Computed values

With binary-encounter-Bethe (BEB) theory on Hartree-Fock orbitals with an ωB97M-V threshold, we obtain for gaseous Y(SiH3)Cl2 (name: dichloro(silyl)yttrium) (remark: not checked against measurements; Hartree-Fock's electronic state may differ from DFT's) a 70 eV total electron ionisation (EI) cross-section of 14.9 Å², a 100 eV total electron ionisation (EI) cross-section of 14.1 Å², a 200 eV total electron ionisation (EI) cross-section of 10.7 Å², a 500 eV total electron ionisation (EI) cross-section of 6.04 Å² and a 1000 eV total electron ionisation (EI) cross-section of 3.61 Å².

Calculations on gaseous PbI3 (name: lead triiodide) with binary-encounter-Bethe (BEB) theory on Hartree-Fock orbitals with an ωB97M-V threshold (remark: not checked against measurements; too low, as an outer core shell is left out) yield a 70 eV total electron ionisation (EI) cross-section of 18.9 Å², a 100 eV total electron ionisation (EI) cross-section of 17.1 Å², a 200 eV total electron ionisation (EI) cross-section of 12.2 Å², a 500 eV total electron ionisation (EI) cross-section of 6.62 Å² and a 1000 eV total electron ionisation (EI) cross-section of 3.88 Å².

Calculations on gaseous InCl(NEtMe) (name: chloro(ethylmethylamido)indium) with binary-encounter-Bethe (BEB) theory on Hartree-Fock orbitals with an ωB97M-V threshold (remark: not checked against measurements) yield a 70 eV total electron ionisation (EI) cross-section of 17.4 Å², a 100 eV total electron ionisation (EI) cross-section of 16.9 Å², a 200 eV total electron ionisation (EI) cross-section of 13.5 Å², a 500 eV total electron ionisation (EI) cross-section of 8.05 Å² and a 1000 eV total electron ionisation (EI) cross-section of 4.92 Å².

Calculations on gaseous ZrH(NHMe)3 (name: hydridotris(methylamido)zirconium) with binary-encounter-Bethe (BEB) theory on Hartree-Fock orbitals with an ωB97M-V threshold (remark: not checked against measurements; Hartree-Fock's electronic state may differ from DFT's) yield a 70 eV total electron ionisation (EI) cross-section of 20.3 Å², a 100 eV total electron ionisation (EI) cross-section of 19.8 Å², a 200 eV total electron ionisation (EI) cross-section of 15.8 Å², a 500 eV total electron ionisation (EI) cross-section of 9.31 Å² and a 1000 eV total electron ionisation (EI) cross-section of 5.65 Å².

With binary-encounter-Bethe (BEB) theory on Hartree-Fock orbitals with an ωB97M-V threshold, we obtain for gaseous AlCl2(dmp) (name: dichloro(3-dimethylaminopropyl)aluminium) (remark: not checked against measurements) a 70 eV total electron ionisation (EI) cross-section of 23.3 Å², a 100 eV total electron ionisation (EI) cross-section of 22.6 Å², a 200 eV total electron ionisation (EI) cross-section of 17.7 Å², a 500 eV total electron ionisation (EI) cross-section of 10.3 Å² and a 1000 eV total electron ionisation (EI) cross-section of 6.22 Å².

Calculations on gaseous CH2OH (name: hydroxymethyl radical) with binary-encounter-Bethe (BEB) theory on Hartree-Fock orbitals with an ωB97M-V threshold (remark: not checked against measurements) yield a 70 eV total electron ionisation (EI) cross-section of 4.44 Å², a 100 eV total electron ionisation (EI) cross-section of 4.45 Å², a 200 eV total electron ionisation (EI) cross-section of 3.70 Å², a 500 eV total electron ionisation (EI) cross-section of 2.25 Å² and a 1000 eV total electron ionisation (EI) cross-section of 1.38 Å².

Calculations on gaseous As(SiH3)3 (name: tris(silyl)arsine) with binary-encounter-Bethe (BEB) theory on Hartree-Fock orbitals with an ωB97M-V threshold (remark: not checked against measurements) yield a 70 eV total electron ionisation (EI) cross-section of 16.8 Å², a 100 eV total electron ionisation (EI) cross-section of 15.5 Å², a 200 eV total electron ionisation (EI) cross-section of 11.3 Å², a 500 eV total electron ionisation (EI) cross-section of 6.22 Å² and a 1000 eV total electron ionisation (EI) cross-section of 3.67 Å².

Calculations on gaseous W(O)H2 (name: dihydridooxotungsten) with binary-encounter-Bethe (BEB) theory on Hartree-Fock orbitals with an ωB97M-V threshold (remark: not checked against measurements; Hartree-Fock's electronic state may differ from DFT's) yield a 70 eV total electron ionisation (EI) cross-section of 6.78 Å², a 100 eV total electron ionisation (EI) cross-section of 6.65 Å², a 200 eV total electron ionisation (EI) cross-section of 5.40 Å², a 500 eV total electron ionisation (EI) cross-section of 3.25 Å² and a 1000 eV total electron ionisation (EI) cross-section of 1.99 Å².